Calculations on the nitrogen vacancy with an added hydrogen atom near the interface of Si3N4 deposited on the polar faces of GaN (3.9 Å inside GaN from interface 1, Si3N4/GaN on the (0001) Ga face) with HSE (remark: one site in one model; the passivant doesn't stay bonded at the defect; not checked against measurements) yield an energy released on binding a free H atom, with the defect in charge state +2 both before and after of 3.32 eV, an energy cost of removing the bound H as a free atom with the Fermi energy at the valence band edge E_v of GaN of 2.81 eV and a H binding energy E_b (free-atom reference, positive if bound, E_F at GaN midgap) of 2.13 eV.
With HISS, we obtain for C on O's site with added H near the interface of amorphous SiO2 on amorphous InGaZnO4 (model 2) (3.4 Å from interface 2 on the amorphous InGaZnO4 side) (remark: one site in one model; not checked against measurements) an energy released on binding a free H atom, with the defect in charge state -1 both before and after of 4.14 eV and an energy required to remove the H atom to a free atom, with the Fermi level at the CBM of amorphous InGaZnO4 of 3.88 eV.